Computed values

Calculations on cubic Sc2GeSe4 [Fd-3m] with r²SCAN+rVV10 yield a volume per atom of 25.5 Å³ per atom.

Calculations on the (0001) surface of Nb2SnB [P63/mmc] with RPA, on RPBE's structures yield a RPA adsorption energy of CO of -2.30 eV.

With DFT (PBEsol), we obtain for tetragonal Ta3B2 [P4/mbm] a G-modulus of 199 GPa and a Young's modulus of elasticity of 481 GPa.

Calculations on the (001) surface of Hf3ZrN [Cm] with DFT (r2SCAN) yield a γ_surf of 1.95 J/m^2.

Calculations on the point defect Sc_Ge in monoclinic Cu2GeO3 [Cc] with the study of a defect (r²SCAN, along one configuration coordinate) yield a full width at half-maximum (FWHM) of the defect-related PL band at room temperature of 0.28 eV and a HR factor of the defect of 4.5.

With DFT (r2SCAN), we obtain for orthorhombic Pd2YGe [Pnma] a volume per atom of 18.2 Å³ per atom.

Calculations on monoclinic VMn8Ca8Si7O32 [Cm] with hybrid DFT (HSE06) yield a theoretical E_gap of 3.04 eV.

With DFT (r2SCAN), we obtain for tetragonal AlHf4Si [P4/mcc] a G-modulus of 85 GPa and a Young's modulus of elasticity of 211 GPa.

Calculations on Si53B [F-43m] with hybrid DFT (HSE06) yield an enthalpy of formation of 0.02 eV/atom.

Calculations on trigonal Cu8PdSc3 [P3m1] with DFT (r2SCAN) yield a volume per atom of 14.1 Å³ per atom.

Calculations on calcite-type FeBO3 with hybrid DFT (HSE06) yield a theoretical min. direct gap of 3.69 eV.

With DFT (PBEsol), we obtain for the orthorhombic BiSc2Te (010) surface [Pbcm] a workfunction of 4.14 eV.

With DFT (r2SCAN), we obtain for monoclinic ThCu2K2Se4 [C2/m] a volume per atom of 25.9 Å³ per atom.

Calculations on tetragonal MgKSb [P4/nmm] with r²SCAN+rVV10 yield a theoretical E_gap of 1.72 eV.

With G0W0 from HSE06, we obtain for SrCaGe [Pnma] (start: HSE06) a smallest direct quasiparticle gap from G0W0 on top of HSE06 of 1.11 eV and a minimum direct gap minus fundamental gap (G0W0 on HSE06) of 0.02 eV.

Calculations on the point defect Y_Zr in rhombohedral ZrMgO3 [R3c] with the study of a defect (r²SCAN, against HSE06's band edges, with one trapped carrier's self-interaction removed) yield a defect formation energy E_f (EF at midgap, most favorable chemical potentials) of 0.17 eV.

Calculations on Ni2BiSb [P-6m2] (no spin) with r²SCAN+rVV10 yield a density ρ of 10.37 g/cm³, a cohesive energy per atom of 3.92 eV/atom and a DOS at the Fermi level of 0.508 per eV per atom.

Calculations on tetragonal BiScCa [P4/nmm] with DFT (r2SCAN) yield a G-modulus of 30 GPa and a Young's modulus of elasticity of 74 GPa.

Calculations on monoclinic Sc2Br3 [C2/m] with vdW-DF3-opt2 yield a magnetic moment of 0.00 μB per atom.

Calculations on hexagonal InPt [P6_3/mmc] with revTPSS yield a theoretical E_gap of 0.00 eV.

Calculations on trigonal NbMnCl6 [P-31c] with DFT (r2SCAN) (remark: the magnetic order is undecided) yield a magnetic moment of 0.75 μB per atom.

Calculations on the monoclinic ZnPtTb2 (100) surface [P2_1/m] with DFT (r2SCAN) yield a γ_surf of 1.17 J/m^2.

Calculations on the tetragonal Hf2N (211) surface [P4_2/mnm] with r²SCAN+rVV10 yield a workfunction of 3.46 eV.

With DD-RSH-CAM with spin-orbit coupling, we obtain for trigonal AlBiTeO6 [P312] a theoretical Eg^dir − Eg (DD-RSH-CAM) of 0.04 eV.